orthorhombic Ni₃ZrHf in #36; r2SCAN+rVV10; ΔH_f -0.39 eV/atom